Calculated properties

formula, space group, theory, remark, result, experiment
Cs5F11Fe2K2, #8, r2SCAN+U, -, net spin moment 0.00 Bohr magnetons per atom, -
CeB4C2, I4/mmm, DFT-r2SCAN, -, max. atomic moment 0.45 μ_B; magnetization 0.00 T; unsigned degree of spin polarisation at E_F 0.0 %; energetic preference for ferromagnetism over the lowest-lying alternative ordering -7 meV per magnetic atom, -
Cd2CuScTe4, #166, DFT-HSE06, -, calculated direct band gap 1.97 eV, -
BiGd2O2, #139, DFT-r2SCAN, -, net spin moment 0.00 Bohr magnetons per atom, -
rubidium hexafluorobismuthate, #225, PBE0, -, calculated direct band gap 6.71 eV; ρ 3.04 g/cm³, -
Cl8SiTa, #6, r2SCAN+rVV10, -, calculated band gap 1.51 eV, -
Hf6LuSc2, #194, DFT-r2SCAN, the magnetic order is undecided, max. atomic moment 0.29 μ_B; magnetization 0.00 T; unsigned degree of spin polarisation at E_F 0.0 %; energetic preference for ferromagnetism over the lowest-lying alternative ordering -1 meV per magnetic atom, -
CrMnO3, #60, DFT-r2SCAN, -, volume 9.9 Å^3/atom, -
vanadium dioxide, #38, r2SCAN+U, -, enthalpy of formation -2.46 eV atom⁻¹, VO2 (α): formation enthalpy -713.7 kJ/mol (298 K)
S2SnTl, #12, DFT-r2SCAN, -, density of states at the Fermi energy 0.443 per eV per atom, -
Sr3CaO4, Cmmm, r2SCAN+rVV10, -, enthalpy of formation -3.08 eV atom⁻¹, -
Br3CoRb, #194, r2SCAN+rVV10, -, max. atomic moment 2.52 μ_B; magnetization 0.00 T; energetic preference for ferromagnetism over the lowest-lying alternative ordering -83 meV per magnetic atom, Br3CoRb (phase not stated): ordered moment 3.4 μB (for Co)
cubic magnesium hexafluorozirconate, -, DFT-r2SCAN, -, enthalpy of formation -3.97 eV atom⁻¹, -
AgI6Ta, #15, r2SCAN+rVV10, -, net spin moment 0.00 Bohr magnetons per atom, -
T1-phase sodium niobate, -, DFT-PBE, -, enthalpy of formation -2.49 eV atom⁻¹, "NaNbO3 (orthorhombic, Pbcm): formation enthalpy -1287 kJ/mol, or -2.668 eV/atom (298 K)"
GeK2Sc2Se5, #160, DFT-r2SCAN, -, high-frequency dielectric constant ε_∞ 7.08, -
Al2HfNi3, #164, DFT-r2SCAN, -, volume 13.1 Å^3/atom, -
LuAP, #167, DFT-r2SCAN, -, volume 9.9 Å^3/atom, -
EuIn2Pt, #63, DFT-r2SCAN, -, volume 23.5 Å^3/atom, -
TmScTeS2, Pmmn, DFT-r2SCAN, 4f moments left out, net spin moment 0.00 Bohr magnetons per atom, -
Bi2Nb, #140, DFT-r2SCAN, -, net spin moment 0.00 Bohr magnetons per atom, -
CoFe3W2, #194, DFT-PBEsol, -, volume 11.8 Å^3/atom, -
C15 Cu2Mg, -, DFT-r2SCAN, -, ρ 5.97 g/cm³; decomposition energy (negative if stable) -56 meV atom⁻¹; cohesion energy 3.29 eV atom⁻¹; density of states at the Fermi energy 0.39 per eV per atom, "density 5.76 g/cm³ (single crystal, 298 K)"
CsTaTe3, #194, DFT-r2SCAN, -, ρ 6.19 g/cm³; decomposition energy (negative if stable) -67 meV atom⁻¹; cohesion energy 3.84 eV atom⁻¹; density of states at the Fermi energy 0.348 per eV per atom, -
Sm3Bi2, I4/mmm, DFT-r2SCAN, -, enthalpy of formation -0.96 eV atom⁻¹, -
C2CrKO6, #148, DFT-r2SCAN, the magnetic order is undecided, max. atomic moment 2.44 μ_B; magnetization 0.29 T; energetic preference for ferromagnetism over the lowest-lying alternative ordering 0.0 meV per magnetic atom, -
Os2SiB2, Cmmm, DFT-r2SCAN, -, ρ 13.59 g/cm³; decomposition energy (negative if stable) 576 meV atom⁻¹; cohesion energy 6.44 eV atom⁻¹; density of states at the Fermi energy 0.33 per eV per atom, -
Li2TiF6, P-31m, DFT-r2SCAN, -, enthalpy of formation -3.51 eV atom⁻¹, -
γ-silver tungstate, -, r2SCAN+U, -, ρ 7.53 g/cm³; decomposition energy (negative if stable) 22 meV atom⁻¹, "Ag2WO4 (high-temperature, Pnn2): density 7.88 g/cm³"
NiO3Tc, #155, r2SCAN+U, -, ρ 6.49 g/cm³; decomposition energy (negative if stable) 30 meV atom⁻¹, -
Cs5F11Ni2Rb2, #107, r2SCAN+U, -, net spin moment 0.00 Bohr magnetons per atom, -
AsCr2MoO8, #71, DFT-r2SCAN, -, enthalpy of formation -2.02 eV atom⁻¹, -